Compound; Space group; System; Functional; Remark; Result
hexagonal lanthanum oxide; -; Si_La-N_O complex, charge -1, spin 1/2, on the O site with 4 La at a mean 2.39 Å, about C1 symmetry, nucleus: La with 7 O at 2.33 to 2.85 Å, 3.76 Å from the atom with the most spin; r²SCAN on HSE06 geometries; "this charge is never the stable one; the cell is far too small for this state"; site spin magnetisation (Voronoi-cell integration) 0.115 electrons
monoclinic BiSbTe₃; P2/m; Gd_Bi defect, an ordered alloy, with the pure elements as reservoirs; r²SCAN+rVV10 with HSE06 band edges; "an unsure finite-size correction; the guest's 4f shell is frozen; not checked against measurements"; "formation energy ΔE_f with the Fermi level at the center of the bandgap -3.28 eV; ground-state defect charge for E_F − E_V = E_g/2 0.00 e"
CHOH adsorbed on Ru(0001) precovered with 0.6 cymene per nm²; -; 1.59 nm² cell, cymene: p-cymene; optB88-vdW//rev-vdW-DF2; "the same calculation in rev-vdW-DF2 missed its lab check on clean surfaces; an adsorbed state may be short-lived"; energy of formation from CH₄(g), H₂O(g) and H₂(g) 1.29 eV
w-aluminum nitride; -; Hᵢ-Ga_Al complex, charge 0, spin 1/2, about Cs symmetry, nucleus: N with 4 Al at 1.88 to 1.93 Å and 1 H at 2.11 Å, 2.11 Å from the atom with the most spin; HSE06; this charge is never the stable one; "isotropic part of the nitrogen-14 hyperfine tensor 12.9 MHz; nitrogen-14 anisotropic hyperfine parameter (A∥ − a)/2 3.58 MHz; ¹⁴N NQCC 0.19 MHz; EFG asymmetry parameter η 0.07; site spin magnetisation (Voronoi-cell integration) 0.064 electrons; spin-up minus spin-down s occupation in the atom's PAW sphere 0.005 electrons"